First-principles data

Compound & System & Functional & Remark & Energy of the +2/+1 charge transition level above the valence-band maximum of germanium [eV] & Energy from the +2/+1 defect level up to the conduction band minimum of germanium [eV] & +2/+1 CTL referenced to the VBM of amorphous GeO2 [eV] & Ec − E(+2/+1), amorphous GeO2 [eV] & Energy of the +2/0 charge transition level above the valence-band maximum of germanium [eV] & Energy from the +2/0 defect level up to the conduction band minimum of germanium [eV] \\
\hline
an O vacancy near the interface of GeO2 on Ge(001) & 0.4 Å into the amorphous GeO2 from interface 1, at a site bonded to 2 Ge & hybrid DFT (HSE06) & one site in one model; one charge is only metastable; not converged with the cell's size; this method missed its lab check & -0.17 & 0.83 & 3.37 & 1.81 & -0.30 & 0.96 \\